Task: estimate the r2SCAN ΔSCF on r2SCAN+rVV10 geometries result for a Cl atom (in Cl5W; bonded to W; Cl-W 2.34 Å) of reacted WCl6 (split into Cl5W (on Hf and O) and Cl (on Hf)) on am-HfO2 with a surface OH concentration of 6.7 per nm² (adsorbate coverage of 0.84 per nm²) (remark: not checked against measurements; one small patch, and a learned potential made the glass; other products may be lower).
Answer: ΔBE_initial(Cl 2p3/2) vs. Cl bonded to W in WCl6(g) -1.61 eV